{"formula": "Cs2Cd3Nb2S9", "sg": "P1, no. 1", "xc": "r2SCAN", "electronic permittivity by r2SCAN": 4.21}
{"formula": "LiClO4·H2O", "sg": "P1, no. 1", "xc": "r2SCAN", "electronic permittivity by r2SCAN": 2.04}
{"formula": "BaAuTeF", "sg": "Cmme, no. 67", "xc": "r2SCAN", "electronic permittivity by r2SCAN": 5.83}
{"formula": "MgNbO3F", "sg": "Pc", "xc": "r2SCAN", "electronic permittivity by r2SCAN": 3.59}